DFT results

formula & space group & case & theory & remark & result \\
\hline
SrGeN2 & I-42d & (110) surface, 8.0 Å film & DFT (LDA) & - & electron affinity χ 2.49 eV \\
Ti2MoPd & Fm-3m & neutral Pd vacancy, 32-atom cell, from the pure elements & mBEEF & doubtful: it includes the strain energy of another functional's geometry & formation energy 3.81 eV \\
orthorhombic Ti$_{3}$Nb$_{13}$ & Amm2, No. 38 & hafnium replacing titanium (Hf$_{Ti}$) (next to 12 Nb and 2 Ti), site fraction 1/6 & r2SCAN+SOC & doubtful: it includes the strain energy of another functional's geometry & substitutional energy 0.10 eV \\
orthorhombic Na$_{2}$CdBr$_{3}$Cl & Amm2, No. 38 & - & DFT-PBEsol & - & conduction-band effective mass 0.38 mₑ \\
trigonal W$_{2}$TiSi$_{2}$C$_{5}$ & P3m1, No. 156 & neutral missing silicon atom (V$_{Si}$) (site 1 of 2), relative to the pure elements, supercell of 40 atoms & PET-OMat-S (machine-learned potential) & - & formation energy 4.11 eV \\
rhombohedral Li$_{3}$CoO & R$\bar{3}$m, No. 166 & - & DFT (r2SCAN) & - & largest atomic spin magnetic moment 2.126 μB \\
(11$\bar{2}$0) rhombohedral SrCa$_{2}$Mg$_{2}$Ga$_{2}$ surface & R$\bar{3}$m, No. 166 & 4.8-Å-thick slab & r2SCAN+SOC & - & near-Fermi-level density of states (DOS, window half-width ≈ 0.2 eV) 0.739 states/eV per atom \\
ullmannite-type IrSbSe & - & - & PET-MAD-S 1.6 (machine-learned potential) & - & volume 20.3 Å³/atom \\